## hexagonal Sn2Ta(0001) slab (space group P6422), 14.8 Å film
r2SCAN-L results
work function: 4.24 eV

## trigonal Zn2LaSrSi2(11-20) slab (space group P-3m1), 4.2 Å film
TASK results
work function: 2.66 eV

## tetragonal CrBr2(001) slab (space group P42/mnm), 5.6 Å film
DFT (PBEsol) results
remark: doubtful
work function: 4.99 eV

## monoclinic CoFeTe4 (space group P2/m), 2D slab, 1 layer
HSE12 results
remark: doubtful: this k-mesh is coarse for a metal
work function: 5.08 eV

## tetragonal SnCu8(110) slab (space group I4/mmm), 11.0 Å film
MS-B86bl results
work function: 4.37 eV

## tetragonal Mo5W4(110) slab (space group I4/mmm), 13.3 Å film
DFT-LDA results
work function: 4.94 eV

## Sc5Sb4S (space group I4/mmm), (110) surface, 8.6 Å film
SOGGA results
work function: 3.96 eV

## tetragonal Rh8Nb(001) slab (space group I4/mmm), 7.6 Å film
DFT (PBEsol) results
work function: 4.94 eV

## CrIr4, (110) film, about 8 Å thick ({210} on the underlying cubic axes), with Co for the outermost Ir
PBEsol+SOC results
work function: 4.78 eV

## Pt2Ta, thin (001)-oriented layer, about 8 Å thick ({11-20} on the underlying hexagonal axes), with Al for the outermost Ta
DFT (PBEsol) results
work function: 4.64 eV

## tetragonal CuPt2Hf(100) slab (space group I4/mmm), 5.9 Å film
r2SCAN meta-GGA results
work function: 4.63 eV

## Ni2Si, (100) film, about 8 Å thick, with Pd for the outermost Ni
r2SCAN meta-GGA results
work function: 4.82 eV

## monoclinic Pd8Fe2Sb(001) slab (space group C2/m), 11.8 Å film
HSE06 hybrid DFT results
work function: 4.36 eV

## tetragonal BiAlNi2Ti2(110) slab (space group I-42d), 6.2 Å film
DFT-LDA results
work function: 4.35 eV

## tetragonal La2MgN2(110) slab (space group I4/mmm), 10.6 Å film
r2SCAN meta-GGA results
work function: 2.27 eV

## V4C3 (space group R-3m), (11-20) surface, 7.2 Å film
HSE06 hybrid DFT results
work function: 3.79 eV

## cubic GaCoMo(110) slab (space group F-43m), 5.9 Å film
WC results
work function: 4.46 eV

## trigonal NiCoMo(11-20) slab (space group P3m1), 3.9 Å film
rev-vdW-DF2+SOC results
work function: 4.57 eV

## orthorhombic NiNaO2(010) slab (space group Pmmn), 4.5 Å film
optB88-vdW results
work function: 3.95 eV

## cubic CrSbSe(001) slab (space group P213), 6.3 Å film
DFT (PBEsol) results
remark: doubtful
work function: 4.59 eV

## rhombohedral AuSb(11-20) slab (space group R-3m), 4.1 Å film
DFT (PBEsol) results
work function: 4.47 eV

## La4CoTe2 (space group I4/mmm), (100) surface, 7.3 Å film
DFT (PBEsol) results
work function: 2.73 eV

## monoclinic ReWS2Se2 (space group Cm), 2D slab, 2 layers
r2SCAN+D3(BJ) results
remark: doubtful
work function: 4.20 eV

## orthorhombic In2Ba3Ge2(100) slab (space group Immm), 4.5 Å film
DFT (PBEsol) results
work function: 2.74 eV